interstitial oxygen near the interface between amorphous HfO$_2$ and the underlying amorphous In$_3$GaZn$_2$O$_8$, 4.3 Å into the amorphous In3GaZn2O8 from interface 2, bonded to 2 In + 2 Zn at charge +2, bonded to 3 In + 1 Zn at charge -2 / r2SCAN meta-GGA (remark: one site in one model; a metastable level in HSE06; the glass itself may hold the carrier; includes a wider rearrangement of the stack; not converged with the cell's size; the same calculation in HSE06 missed its lab check) / 0/-1 CTL referenced to the VBM of amorphous In$_3$GaZn$_2$O$_8$ 0.58 eV / -1/-2 CTL referenced to the VBM of amorphous In$_3$GaZn$_2$O$_8$ 0.25 eV